Simulation summary

CuMnRhZn in I-4m2 | r2SCAN | n(Zn 3d) per atom summed over filled states: 10 | Zn 3d-band center vs. EF (occupied states): -7.59 eV
MgGe2VO6 in P21/c | r2SCAN+U | n(O 2p) per atom summed over filled states: 5.1 | occupied O 2p band center relative to the valence band maximum: -5.71 eV
O6OsRbU in Imma | r2SCAN | n(Os 5d) per atom summed over filled states: 5.2 | occupied Os 5d band center relative to the valence band maximum: -4.62 eV | n(O 2p) per atom summed over filled states: 4.7 | occupied O 2p band center relative to the valence band maximum: -3.84 eV
Ti3TaGe2C2 in P3m1 | r2SCAN | n(Ti 3d) per atom summed over filled states: 2.9 | Ti 3d-band center vs. EF (occupied states): -2.78 eV | n(Ta 5d) per atom summed over filled states: 4.0 | n(Ge 4s) per atom summed over filled states: 1.5 | Ge 4s-band center vs. EF (occupied states): -8.98 eV | n(Ge 4p) per atom summed over filled states: 2.9
MnPd2Ag in I4/mmm | r2SCAN | n(Mn 3d) per atom summed over filled states: 5.4 | Mn 3d-band center vs. EF (occupied states): -3.14 eV | n(Pd 4d) per atom summed over filled states: 9.5 | Pd 4d-band center vs. EF (occupied states): -2.50 eV | n(Ag 4d) per atom summed over filled states: 9.8 | Ag 4d-band center vs. EF (occupied states): -4.65 eV
CrCsF6K2 in P2_1/c | r2SCAN+U | n(Cs 5p) per atom summed over filled states: 5.9 | occupied Cs 5p band center relative to the valence band maximum: -7.05 eV | n(K 3p) per atom summed over filled states: 6.0 | occupied K 3p band center relative to the valence band maximum: -11.84 eV | n(Cr 3d) per atom summed over filled states: 3.9 | occupied Cr 3d band center relative to the valence band maximum: -1.91 eV
AuScSrTe3 in Pnma | r2SCAN+rVV10 | n(Te 5p) per atom summed over filled states: 4.8 | occupied Te 5p band center relative to the valence band maximum: -2.97 eV
Y2RuGa4Ge2 in I4/mmm | r2SCAN | n(Ga 4p) per atom summed over filled states: 1.9 | Ga 4p-band center vs. EF (occupied states): -3.90 eV | n(Ge 4s) per atom summed over filled states: 1.4 | Ge 4s-band center vs. EF (occupied states): -8.40 eV | n(Ge 4p) per atom summed over filled states: 2.9 | Ge 4p-band center vs. EF (occupied states): -2.49 eV